According to HSE06, the Ru_Ti defect in tetragonal SrTiO3 (charge -1, spin 1/2, about C4h symmetry, nucleus: Ru with 6 O at 1.99 to 2.03 Å, part of the defect and with the most spin) (remark: transition-metal guests' couplings missed their lab check; some of the distortion may be the host's own; the orbital term is left out, and may be large) has an isotropic HFCC of ¹⁰¹Ru of 79.9 MHz and a ¹⁰¹Ru uniaxial hyperfine parameter (A∥ − A_iso)/2 of 35.9 MHz.